DFT results

Within r2SCAN + SOC, Hf<sub>5</sub>Mn<sub>4</sub>Ir (space group P4/mmm, tetragonal) is found to have a magnetic anisotropy constant of 0.60 MJ/m³ and a magnetic anisotropy energy of 0.31 meV per magnetic atom.